Computed values

compound, case, functional, remark, result
the second transition state in the aqueous cleavage of the Si-N bond of Si(OH)3-N(SiH3)2 (a cluster model of silicon nitride) by HO2⁻ (keeping its O-O bond), "3 further explicit waters, etchant at 1 mol/L, associative path; at this point: H transfer", B3LYP-D4/C-PCM, -, Si-N distance (bond to the leaving group) 1.994 Å; magnitude of the imaginary frequency 848 cm-1
second intermediate in the aqueous cleavage of the Si-N bond of SiF3-NHSiH3 (a cluster model of silicon nitride) by water (helped by NH4⁺), "3 further explicit waters, etchant at 1 mol/L, associative path; at this point: adduct", B3LYP-D4/C-PCM, -, Si-N distance (bond to the leaving group) 1.756 Å; Si-O distance (new bond) 1.680 Å; angle between the new bond and the bond to the leaving group 122 degrees
the second intermediate in the aqueous cleavage of the Si-N bond of Si(NH2)2(OH)-NHSiH3 (a cluster model of silicon nitride) by acid hydrolysis with H3O⁺, "3 further explicit waters, etchant at 1 mol/L, associative path; at this point: adduct", B3LYP-D4/C-PCM, -, Si-N distance (bond to the leaving group) 1.746 Å
second intermediate in the aqueous cleavage of the Si-N bond of Si(NH2)3-N(SiH3)2 (a cluster model of silicon nitride) by HF with H3PO4, "3 further explicit waters, etchant at 1 mol/L, its parts already together, associative path; at this point: adduct", B3LYP-D4/C-PCM, -, Si-N distance (bond to the leaving group) 1.739 Å; Si-F distance (new bond) 1.644 Å; angle between the new bond and the bond to the leaving group 112 degrees
second transition state in the aqueous cleavage of the Si-N bond of Si(NHSiH3)2(OH)-NHSiH3 (a cluster model of silicon nitride) by water (helped by ethylenediamine), "3 further explicit waters, etchant at 1 mol/L, associative path; at this point: H transfer", B3LYP-D4/C-PCM, -, Si-N distance (bond to the leaving group) 1.744 Å; magnitude of the imaginary frequency 318 cm-1
transition state for the gas-phase silylation reaction SiH3N(CH3)2 + SiHCl3 → SiH3SiCl3 + HN(CH3)2, "singlet pathway, elementary step 1 of 2", ωB97X-D3(BJ), -, Si-N distance (bond that the reaction breaks) 1.85 Å; Si-N Mayer bond order (bond that the reaction breaks) 0.79; H-Si distance (bond that the reaction breaks) 2.31 Å; H-Si Mayer bond order (bond that the reaction breaks) 0.12; Si-Si distance (bond that the reaction forms) 4.20 Å; Si-Si Mayer bond order (bond that the reaction forms) 0.00
the second transition state in the aqueous cleavage of the Si-N bond of Si(NHSiH3)2(NH2)-NHSiH3 (a cluster model of silicon nitride) by H3PO4, "3 further explicit waters, etchant at 1 mol/L, associative path; at this point: H transfer", B3LYP-D4/C-PCM, -, Si-N distance (bond to the leaving group) 1.815 Å; magnitude of the imaginary frequency 860 cm-1
the fourth intermediate in the aqueous cleavage of the Si-N bond of Si(NH2)2-NH in the ring Si(NH2)2NH(SiH2NH)2 (a cluster model of silicon nitride) by water (helped by H3PO4), "3 further explicit waters, etchant at 1 mol/L, associative path; at this point: adduct", B3LYP-D4/C-PCM, -, Si-N distance (bond to the leaving group) 1.963 Å; Si-O distance (new bond) 1.667 Å; angle between the new bond and the bond to the leaving group 93 degrees
first transition state for H3PO4-assisted hydrolysis of the Si–N bond in the silicon nitride cluster model Si(NH2)3-NHSiF3 in aqueous solution, "3 further explicit waters, etchant at 1 mol/L, associative path; at this point: Si-O forms", B3LYP-D4/C-PCM, -, Si-N distance (bond to the leaving group) 1.728 Å; magnitude of the imaginary frequency 65 cm-1; Si-O distance (forming bond) 2.546 Å; angle between the forming bond and the bond to the leaving group 85 degrees
gaseous Si(NMe2)3, -, PBE0-D3(BJ), -, Si-N distance (centre to ligand) 1.728 Å; intrinsic atomic orbital charge on the central Si 1.02 e; Bader charge on the central Si 2.32 e
fourth transition state in the aqueous cleavage of the Si-N bond of Si(CH3)(NH2)2-NHSiH3 (a cluster model of SiCN) by H3PO4, "3 further explicit waters, etchant at 1 mol/L, associative path; at this point: 2 H transfers", B3LYP-D4/C-PCM, -, Si-N distance (bond to the leaving group) 2.023 Å; magnitude of the imaginary frequency 861 cm-1
second saddle point along the path for aqueous-phase Si–N cleavage by OH⁻ in a Si(NH2)2F–NHSiH3 cluster representing silicon nitride, "no further explicit waters, etchant at 1 mol/L, associative path; at this point: Si-N breaks and H transfer", B3LYP-D4/C-PCM, -, Si-N distance (bond to the leaving group) 2.645 Å; magnitude of the imaginary frequency 193 cm-1
product complex of the gas-phase reaction Si(CH3)3(NHSi(CH3)3) + Si(OH)2(OSiH3)2 → Si(CH3)3(OSi(OH)(OSiH3)2) + Si(CH3)3(NH2), singlet; second reactant: a molecular model of a geminal silanol; surface modeled: silica, ωB97X-D3(BJ), -, Si-N distance (bond that the reaction breaks) 4.35 Å; Si-N Mayer bond order (bond that the reaction breaks) 0.00; H-O distance (bond that the reaction breaks) 2.39 Å; H-O Mayer bond order (bond that the reaction breaks) 0.00; Si-O distance (bond that the reaction forms) 1.66 Å; Si-O Mayer bond order (bond that the reaction forms) 1.04
intermediate in the aqueous cleavage of the Si-N bond of Si(OH)3-NH2 (a cluster model of silicon nitride) by two HF, "3 further explicit waters, etchant at 1 mol/L, its parts already together, associative path; at this point: adduct", B3LYP-D4/C-PCM, -, Si-N distance (bond to the leaving group) 1.938 Å; Si-F distance (new bond) 1.709 Å; angle between the new bond and the bond to the leaving group 180 degrees
second saddle point along the path for aqueous-phase Si–N cleavage by H2F3⁻ in a Si(NH2)3–N(SiH3)2 cluster representing silicon nitride, "3 further explicit waters, etchant at 1 mol/L, associative path; at this point: H transfer", B3LYP-D4/C-PCM, -, Si-N distance (bond to the leaving group) 1.841 Å; magnitude of the imaginary frequency 445 cm-1
the second transition state in the aqueous cleavage of the Si-N bond of Si(NH2)2F-NHSiH3 (a cluster model of silicon nitride) by water (helped by F⁻), "3 further explicit waters, etchant at 1 mol/L, associative path; at this point: 2 H transfers", B3LYP-D4/C-PCM, -, Si-N distance (bond to the leaving group) 1.745 Å; magnitude of the imaginary frequency 324 cm-1
third transition state for Si–N bond breaking in silicon nitride wet etching by aqueous HF2⁻ (cluster model Si(NH2)2(OH)-NHSiH3), "3 further explicit waters, etchant at 1 mol/L, associative path; at this point: H transfer", B3LYP-D4/C-PCM, -, Si-N distance (bond to the leaving group) 1.996 Å; magnitude of the imaginary frequency 827 cm-1
second intermediate formed during Si–N scission of Si(NH2)2(OH)-NHSiH3 (Si3N4 cluster model) by aqueous HCl, "3 further explicit waters, etchant at 1 mol/L, its parts already together, associative path; at this point: adduct", B3LYP-D4/C-PCM, -, Si-N distance (bond to the leaving group) 2.017 Å
gas-phase reaction CH3CH2OH + cyclo[NHSiH2NHSiH2] → CH3CH2OSiH2NHSiH2NH2, second reactant: a molecular model of a silazane ring of two Si; surface modeled: silicon nitride, ωB97X-D3(BJ), a structure keeps a stray imaginary mode, Si-N distance (reacting bond in the second reactant) 1.73 Å; Si-N Mayer bond order (reacting bond in the second reactant) 1.05; Hirshfeld charge on the Si at the reaction site in the second reactant 0.42 e
first intermediate in the H3PO4-assisted hydrolysis of the Si-N bond of the silicon nitride cluster model Si(NH2)2F-NHSiH3 in aqueous solution, "3 further explicit waters, etchant at 1 mol/L, associative path; at this point: adduct", B3LYP-D4/C-PCM, -, Si-N distance (bond to the leaving group) 1.735 Å; Si-O distance (new bond) 1.788 Å; angle between the new bond and the bond to the leaving group 93 degrees
third transition state in the aqueous cleavage of the Si-N bond of Si(NH2)3-N(SiH3)2 (a cluster model of silicon nitride) by two HF, "3 further explicit waters, etchant at 1 mol/L, its parts already together, associative path; at this point: Si-F forms", B3LYP-D4/C-PCM, -, Si-N distance (bond to the leaving group) 1.766 Å; magnitude of the imaginary frequency 108 cm-1; Si-F distance (forming bond) 2.445 Å; angle between the forming bond and the bond to the leaving group 172 degrees
"TS2 (aqueous Si–N cleavage by HF2⁻, Si(NH2)3-NHSi(CH3)3 cluster model of SiCN)", "3 further explicit waters, etchant at 1 mol/L, associative path; at this point: H transfer", B3LYP-D4/C-PCM, -, Si-N distance (bond to the leaving group) 1.818 Å; magnitude of the imaginary frequency 899 cm-1
product complex of the gas-phase reaction NH3 + Si(OH)3(Si(OH)3) → SiH(OH)3 + Si(OH)3(NH2), "singlet; second reactant: a molecular model of an oxygen vacancy, which is an Si-Si bond; surface modeled: silica", ωB97X-D3(BJ), -, Si-N distance (bond that the reaction forms) 1.72 Å; Si-N Mayer bond order (bond that the reaction forms) 1.13
the second intermediate in the aqueous cleavage of the Si-N bond of Si(NH2)2F-NH2 (a cluster model of silicon nitride) by HF, "3 further explicit waters, etchant at 1 mol/L, associative path; at this point: adduct", B3LYP-D4/C-PCM, -, Si-N distance (bond to the leaving group) 1.983 Å